First-principles data

We ran WC on a free-standing 2D crystal of Mo₂SeTe₃ (remark: doubtful) and found that its valence band maximum below the vacuum level is 5.1 eV.
We ran DFT (PBEsol) on rhombohedral LaYB₆C₆ [R3m] and found that its atomic volume is 10 A^3/atom.
When cubic Bi₂O₃ [Fd3̄m] (+0.5% biaxial strain in the (111) plane) is calculated with r2SCAN+D3(BJ), the strain energy is 0.070 meV per atom and the half-trace of the in-plane stress tensor (compression negative) is 0.408 GPa.
We ran MACE-MPA-0 (machine-learned potential) on cubic V₂HfSi [Fm3̄m] (+2% uniaxial strain along [001]) and found that its atomic volume is 15 A^3/atom.
When cubic Hg₃Bi [Fm3̄m] is calculated with DFT (PBEsol), the average v_F is 7.994 10⁵ m/s, the elastic tensor component C11 is 43.01 GPa, the elastic tensor component C12 is 58.89 GPa and the elastic tensor component C44 is -13.57 GPa.
We ran rev-vdW-DF2 on rhombohedral Cs₄HgP₂ [R3̄m] and found that its harmonic average of the effective mass of holes over crystal directions is 1.150 m_e.
When orthorhombic AlGaAs₂ [Pmc2₁] is calculated with RPBE+D3 (remark: doubtful: it includes the strain energy of another functional's geometry), the ΔE relative to the Cm configuration is 0.618 meV per atom.
We ran DFT (LDA) on a free-standing 2D crystal of CdSiS₃ and found that its density of states N(E) averaged over approximately E_F ± 0.2 eV is 0.322 states/eV per atom.
When orthorhombic V₃WS₈ [Imm2] (on the lattice of Mo3WS8) is calculated with PBE+D3(BJ), the average nearest-neighbor distance ⟨d_NN⟩ is 2.354 Å and the mean distance between the vanadium site and the 6 closest atoms is 2.350 Å.
When ZrW2Mo [P2/m] (at 5 GPa) is calculated with DFT (PBE), the a is 2.817 Å, the unit-cell edge length b is 4.558 Å, the c is 5.305 Å, the crystallographic density D_x is 13.77 g cm⁻³, the average nearest-neighbor distance ⟨d_NN⟩ is 2.746 Å and the distance from zirconium to the closest atom in its first coordination shell is 2.762 Å.
We ran DFT (PBEsol) on orthorhombic Nb₂O₅ [Pmmn] (-2% uniaxial strain along [001]) and found that its strain energy is 4.527 meV per atom and its longitudinal stress in uniaxial tension (+) or compression (−) is -5.547 GPa.
When cubic Sn [Ia3̄] (+2% uniaxial strain along [001], other dimensions held) is calculated with PET-MAD-S 1.6 (machine-learned potential), the strain energy is 2.685 meV per atom and the longitudinal stress in uniaxial tension (+) or compression (−) is 1.317 GPa.